We ran r²SCAN on tetragonal Al₂Mn₂YC (space group No. 123) and found that its net spin moment is 0.45 μ_B/atom. When tetragonal Co₄Fe₃Ge (space group No. 123) (P = 4 GPa) is calculated with HSE06, the net spin moment is 2.00 μ_B/atom.